At the r2SCAN level, Sr₂InGaS₅ [Cmc2₁] shows a vibrational free energy at 50 K of 33 meV per atom, a vibrational free energy at 100 K of 29 meV per atom, a vibrational free energy at 200 K of 10 meV per atom, a vibrational free energy at 298 K of -19 meV per atom, a vibrational free energy at 600 K of -151 meV per atom and a vibrational free energy at 1000 K of -385 meV per atom. According to r²SCAN and r²SCAN+rVV10, SrLaAuSeS₂ [Cmcm] has an ε_inf of 6.47, an ionic dielectric constant ε_ion of 10.5, a RI of 2.54, an optical anisotropy Δn of 0.203, a below-gap reflectance of 0.190 and an electronic polarizability αe of 23.6 Å³ per formula unit.